Simulation summary

monoclinic TiNb2TaC4 [P2/m, #10], (100) biaxial strain, ε = +1.2% by PBE → lattice parameter a 5.409 Å, unit-cell parameter b 3.181 Å, c-axis lattice parameter 5.516 Å, density 8.605 g cm⁻³, average nearest-neighbor distance ⟨dNN⟩ 2.226 Å, smallest first-neighbour distance of titanium 2.216 Å
monoclinic OsIrSe4 [P2/m, #10], at 1 GPa by rVV10 → lattice parameter a 5.251 Å, unit-cell parameter b 3.681 Å, c-axis lattice parameter 6.472 Å, density 9.270 g cm⁻³, average nearest-neighbor distance ⟨dNN⟩ 2.529 Å, smallest first-neighbour distance of osmium 2.523 Å